Simulation summary

cubic Li3VO4 (I-43m) by SevenNet-0 (machine-learned potential) => K_0 73 GPa